DFT results

CdZnTe2 (P-4m2) was studied in PBE, where its volumetric mass density equals 5.488 g/cm³, its average nearest-neighbor distance ⟨d_NN⟩ equals 2.736 angstrom, its a-axis lattice constant equals 4.509 angstrom, its cell parameter along the c axis equals 6.445 angstrom and its mean Te-site bond distance (CN = 4) equals 2.773 angstrom.
NbTaC2 (Cm, #8) (+1% uniaxial strain along [001]) was studied in PBE, where its DOS near E_F (about ±0.4 eV) equals 0.334 states/eV per atom.